Task: estimate the PBEsol result for ZrCuGeSi (space group P4/nmm) (remark: without LO-TO splitting).
Answer: maximum zone-center phonon frequency (no LO-TO splitting) 355 1/cm

Task: estimate the PBEsol result for RuRhCdSn (space group F4̄3m).
Answer: E_f -0.2 eV/atom

Q: What does HSE06 give for NiAs-type SnCu (biaxially strained by +2.4% in the (101̄0) plane, cell otherwise fixed)?
A: The strain energy is 12.05 meV per atom and the average in-plane normal stress (+ tensile, − compressive) is 3.859 GPa.

Q: What does LDA give for ordered Cd₀.₂₅Zn₀.₇₅Se₀.₇₅Te₀.₂₅ (space group Pmm2)?
A: The isotropic aggregate V_S is 2.104 km s⁻¹ and the elastic-constant Debye temperature T_D is 241.6 K.